DFT results

rev-vdW-DF2 gives the surface reaction HCOOH* → COOH* + H* over Rh(111) at a Me-amd coverage of 2.5 per nm² (1.57 nm² cell, Me-amd: N,N'-dimethylacetamidinate) (remark: the barrier may be too high, as the path starts above the reactants' lowest state) a carbon-hydrogen distance in the activated complex (bond being broken) of 1.17 angstrom, an imaginary frequency of the transition state (magnitude, rigid slab) of 280 cm-1, a net adsorbate charge at the transition state from Bader analysis of -0.30 e and a zero-point energy contribution to the forward activation barrier of -0.05 eV.

rev-vdW-DF2 gives the elementary step acac* + O* → CH3C(O)CHC(CH2)O* + OH* on the (100) surface of iridium (acac: acetylacetonate) a carbon-hydrogen distance in the activated complex (bond being broken) of 1.40 angstrom, a TS H···O distance (bond formation) of 1.20 angstrom, an imaginary frequency of the transition state (magnitude, rigid slab) of 1154 cm-1, a net adsorbate charge at the transition state from Bader analysis of -1.26 e and a zero-point energy contribution to the forward activation barrier of -0.12 eV.

rev-vdW-DF2 gives the reaction CH3CH(CH3)OH* → CH3C(CH3)OH* + H* on Mo(110) precovered with 10.7 CO per nm² (1.12 nm² cell) (remark: the barrier may be too high, as the path starts above the reactants' lowest state; the layer rearranges into a higher form than its reference, and a lower one may exist; the barrier may be too low, as DFT didn't follow the whole path) a carbon-hydrogen distance in the activated complex (bond being broken) of 1.65 angstrom, an imaginary frequency of the transition state (magnitude, rigid slab) of 779 cm-1, a net adsorbate charge at the transition state from Bader analysis of 0.36 e and a zero-point energy contribution to the forward activation barrier of -0.12 eV.

rev-vdW-DF2 predicts that the reaction Ti(CH3)2Cp2* → Ti(cyclo[CCHCHCHCH])(CH3)2(Cp)* + H* on Si-terminated C54-TiSi2(111) precovered with 7.7 CH3 per nm² (1.82 nm² cell) (remark: the surface itself rearranges) has a carbon-hydrogen distance in the activated complex (bond being broken) of 1.62 angstrom, an imaginary frequency of the transition state (magnitude, rigid slab) of 1421 cm-1, a net adsorbate charge at the transition state from Bader analysis of -0.62 e and a zero-point energy contribution to the forward activation barrier of -0.18 eV.